Computed values

zinc-blende GaP in F-43m, point defect V<sub>Ga</sub>, charge 0, spin 3/2, about Td symmetry, nucleus: Ga with 4 P at 2.36 to 2.37 Å, 5.98 Å from the atom with the most spin, mean of 12 alike
functional: PBEsol on HSE06 geometries
remark: the isotropic part lacks core polarization
⁶⁹Ga isotropic hyperfine coupling: 2.66 MHz
dipolar hyperfine coupling T(⁶⁹Ga) (A∥ = A<sub>iso</sub> + 2T): 0.68 MHz

alpha-GaN, H<sub>i</sub>–V<sub>Ga</sub> pair, charge -1, spin 1/2, about C1 symmetry, nucleus: Ga with 4 N at 1.92 to 1.95 Å, 1.94 Å from the atom with the most spin
functional: r2SCAN on HSE06 geometries
remark: the isotropic part lacks core polarization; in a test radical the isotropic part was over 25% off the all-electron value
⁶⁹Ga isotropic hyperfine coupling: -97.0 MHz
dipolar hyperfine coupling T(⁶⁹Ga) (A∥ = A<sub>iso</sub> + 2T): 3.15 MHz

β-Ga<sub>2</sub>O<sub>3</sub>, point defect N<sub>i</sub>, charge +1, spin 1, about Cs symmetry, nucleus: Ga with 4 O at 1.83 to 1.86 Å, 3.08 Å from the atom with the most spin
functional: PBEsol on HSE06 geometries
remark: the isotropic part lacks core polarization
⁶⁹Ga isotropic hyperfine coupling: -4.53 MHz
dipolar hyperfine coupling T(⁶⁹Ga) (A∥ = A<sub>iso</sub> + 2T): 0.34 MHz

ZnGaInO<sub>4</sub> in P2/m, V<sub>O</sub>–V<sub>In</sub> pair, Ga and Zn ordered in rows, charge 0, spin 1/2, on the In site with 6 O at a mean 2.19 Å and the O site with 3 In and 1 Zn at a mean 2.12 Å, about Cs symmetry, nucleus: Ga with 5 O at 1.87 to 2.17 Å, 4.81 Å from the atom with the most spin, mean of 2 alike
functional: PBEsol on HSE06 geometries
remark: the isotropic part lacks core polarization
⁶⁹Ga isotropic hyperfine coupling: -10.7 MHz
dipolar hyperfine coupling T(⁶⁹Ga) (A∥ = A<sub>iso</sub> + 2T): 0.44 MHz

zinc-blende GaAs in F-43m, H<sub>i</sub>–V<sub>Ga</sub> pair, charge -1, spin 1/2, about Cs symmetry, nucleus: Ga with 4 As at 2.46 to 2.49 Å, 2.47 Å from the atom with the most spin, mean of 2 alike
functional: hybrid DFT (HSE06)
remark: probably depends on the cell's size; the isotropic part lacks core polarization
⁶⁹Ga isotropic hyperfine coupling: 10.3 MHz
dipolar hyperfine coupling T(⁶⁹Ga) (A∥ = A<sub>iso</sub> + 2T): 10.2 MHz